Compound & Symmetry & Theory & Result \\
\hline
GaZn$_{2}$IrBa & #123 & DFT (r2SCAN) & worst-axis resistivity scaling figure of merit ρ$_{0}$ × λ 34.9 ×10⁻¹⁶ Ω m² \\
VCrIr2 & P4/mmm & DFT (r2SCAN) & electric field gradient V$_{zz}$ at V -1.02 ×10²¹ V/m²; EFG asymmetry (V) 0.00; magnitude of the V quadrupole coupling constant 1.28 MHz; frequency of the uppermost V NQR line 0.274 MHz; electric field gradient V$_{zz}$ at Cr -1.40 ×10²¹ V/m²; EFG asymmetry (Cr) 0.00 \\
AlAu$_{4}$Ag$_{2}$ & #65 & DFT (r2SCAN) & shortest Au–Al distance 2.69 angstrom; Ag–Ag nearest-neighbor distance 2.80 angstrom; shortest Ag–Au distance 2.90 angstrom \\
TiInSe$_{2}$ & #166 & DFT (r2SCAN) & spectral extent of optical hyperbolicity 0.20 eV; ⟨ε$_{2}$^inter⟩ (800–2500 nm) 22 \\
OsSr$_{3}$N$_{3}$ & #176 & DFT (r2SCAN) & 5d orbital population per Os atom (occupied states) 6.0; osmium 5d band centre (filled states only, valence band top at zero) -4.62 eV; 2p orbital population per N atom (occupied states) 4.4; nitrogen 2p band centre (filled states only, valence band top at zero) -4.22 eV \\
C5H3Ag2N2O5V & P-1 & r2SCAN+rVV10 & E$_{f}$ -0.7 eV per atom \\
La3Pd2ZnIn3 & P-62m & DFT (r2SCAN) & C$_{11}$ 109 GPa; C$_{12}$ 46.1 GPa; C$_{13}$ 60.2 GPa; C$_{33}$ 115 GPa; C$_{44}$ 42.6 GPa \\
Mg3Pd4Al7 & C2/m & DFT (r2SCAN) & E$_{f}$ -0.5 eV per atom \\
Li$_{2}$C$_{6}$H$_{4}$O$_{8}$S$_{2}$·2H$_{2}$O & #2 & r2SCAN+rVV10 & Pugh's ratio B/G 2.03; speed of longitudinal sound waves 4.91 km s⁻¹; transverse acoustic velocity 2.68 km s⁻¹; mean sound speed 2.99 km s⁻¹; Debye characteristic temperature 418 K; minimum lattice thermal conductivity κ$_{min}$ 1.3 W/m-K \\
Sr2YPd4Sn3 & P-4m2 & DFT (r2SCAN) & 5p orbital population per Sn atom (occupied states) 3.1; tin 5p band centre (filled states only, Fermi level at zero) -2.57 eV \\
AlAu$_{6}$Y & #12 & hybrid DFT (HSE06) & calculated E$_{g}$ 0.0 eV \\
Cu$_{5}$Y$_{4}$La & #123 & DFT (r2SCAN) & bulk modulus B$_{0}$ 71 GPa \\
B$_{2}$S$_{2}$O$_{9}$ & #5 & r2SCAN+rVV10 & rigidity modulus 41.7 GPa; elastic modulus (E) 93.9 GPa; transverse contraction ratio 0.13; calculated density 2.81 g cm⁻³; bulk modulus under hydrostatic loading 29.3 GPa; elastic anisotropy (universal index) 2.9 \\
Pt$_{4}$Ni$_{3}$Ta$_{2}$ & #12 & DFT (r2SCAN) & L* 79; CIELAB a* 0.00; CIELAB b* (+ yellow, − blue) -1; C*$_{ab}$ 1 \\
V$_{2}$ScK$_{2}$RbO$_{8}$ & #164 & DFT (r2SCAN) & ab-plane hole mass 3.0 m_0; hole effective mass along c 3.1 m_0 \\
V3SiB4 & Pmmm & DFT (r2SCAN) & mean net atomic charge of V from Bader analysis 1.13 e; mean net atomic charge of Si from Bader analysis 0.10 e; mean net atomic charge of B from Bader analysis -0.88 e \\
Ta5VIr2 & P-4m2 & DFT (r2SCAN) & L* 84; CIELAB a* -1; CIELAB b* (+ yellow, − blue) 0.00; C*$_{ab}$ 1 \\
CeLi$_{2}$Rb$_{2}$S$_{4}$ & #12 & r2SCAN+rVV10 & sulfur 3p band centre (filled states only, valence band top at zero) -1.15 eV \\
Y$_{3}$Li$_{4}$SbS$_{8}$ & #166 & hybrid DFT (HSE06) & calculated E$_{g}$ 2.3 eV \\
Ga$_{2}$Nb$_{3}$TiC$_{2}$ & #156 & DFT (r2SCAN) & E$_{f}$ -0.7 eV per atom \\
CsH$_{3}$P$_{2}$O$_{7}$·H$_{2}$O & #2 & DFT (r2SCAN) & shortest H–O distance 0.97 angstrom; shortest P–O distance 1.49 angstrom; shortest Cs–O distance 3.12 angstrom \\
NpLi$_{2}$Cs$_{3}$Br$_{9}$ & #164 & hybrid DFT (HSE06) & calculated E$_{g}$ 2.4 eV \\
Ag$_{5}$Mg & #155 & DFT (r2SCAN) & 4d orbital population per Ag atom (occupied states) 9.9; silver 4d band centre (filled states only, Fermi level at zero) -4.93 eV \\
PuAgCsCl$_{6}$ & #163 & r2SCAN+U & volume per atom 36 A^3/atom \\
TaZr$_{2}$Te$_{6}$ & #12 & r2SCAN+rVV10 & shortest Ta–Te distance 2.81 angstrom; shortest Zr–Te distance 2.89 angstrom \\
C$_{15}$H$_{11}$N$_{5}$O & #2 & r2SCAN+rVV10 shifted to the HSE06 gap & principal refractive index at 589 nm (axis inclined 52° to c) 1.67; refractive index for 589 nm light polarised at an angle of 32° to the a-axis 2.03; real part of the refractive index at 589 nm with the electric field 40° off the b axis 2.22 \\
ordered TiSb$_{0.5}$As$_{0.25}$P$_{0.25}$ & #164 & DFT (r2SCAN) & L* 74; CIELAB a* 0.00; CIELAB b* (+ yellow, − blue) -2; C*$_{ab}$ 2 \\
Be$_{4}$RbP$_{3}$ & #123 & hybrid DFT (HSE06) & calculated smallest direct gap 1.61 eV; calculated SOC-corrected band gap 1.35 eV \\
InAg$_{4}$F$_{7}$ & #2 & DFT (r2SCAN) & volume per atom 14 A^3/atom \\
AlAu$_{4}$Cu$_{5}$ & #2 & DFT (r2SCAN) & worst-axis resistivity scaling figure of merit ρ$_{0}$ × λ 10.9 ×10⁻¹⁶ Ω m² \\
Al$_{4}$AgCu$_{3}$Ca$_{2}$ & #115 & DFT (r2SCAN) & reflectivity at 450 nm 62 %; reflectivity at 550 nm 73 %; reflectivity at 633 nm 74 %; reflectivity at 650 nm 74 % \\
HoCo2Si2 & I4/mmm & DFT (r2SCAN) & shortest Co–Si distance 2.25 angstrom; shortest Ho–Si distance 2.99 angstrom \\